Simulation summary

The initial uptake of tetrakis(dimethylamido)hafnium after the inhibitor thiophene (100 Pa; a full layer wherever it stays) on clean (110) surface of tungsten in comparison with amorphous HfO2 bearing 6.7 OH per square nanometer (precursor at 10 Pa) was studied in transition-state theory on rev-vdW-DF2//r2SCAN+rVV10 (no better than guessing on published processes) (remark: this method missed its lab check on sticking probabilities; first steps on ideal surfaces, not a film's selectivity; one patch of a glass that a learned potential made; this approach missed its lab check on selectivity; uptake on W(110) is rough), where its log10 of the relative uptake rate on W(110) versus HfO2 at 150 °C equals -11.9, its log10 of the relative uptake rate on W(110) versus HfO2 at 250 °C equals -11.7 and its log10 of the relative uptake rate on W(110) versus HfO2 at 350 °C equals -11.3.